DFT results

Q: What does r2SCAN+rVV10 give for the reaction Al-O + HCl → Al-Cl + H-O of one molecule with one Al-O bond in non-crystalline LaAlO3 (at one 1.74 Å bond picked for a low transition state and for a low product, with the attacked Al bonded to 4 O, and the leaving O to 2 Al and 1 La at angles of 121° and 143° to the bond, in the product) (remark: a learned potential made the glass; other bonds change too; the molecule splits at another bond first; the attacked bond doesn't fully break)?
A: The Bader charge on the attacked Al atom is 2.48 e, the partial charge (Bader) on the leaving O is -1.57 e, the Bader charge on the Cl atom of the molecule is -0.78 e and the transferred-H Bader charge is 0.65 e.

Q: What does r2SCAN+rVV10 give for the reaction Al-O + H2 → Al-H + H-O of one molecule with one Al-O bond in non-crystalline Al3O3N (at one Al–O bond of 1.9 Å, chosen for a low-energy transition state, attacked Al 5-coordinate in O, leaving O 3-coordinate in Al at 122° and 145° to the bond, reactant structure without the molecule) (remark: a learned potential made the glass)?
A: The Bader charge on the attacked Al atom is 2.51 e and the partial charge (Bader) on the leaving O is -1.67 e.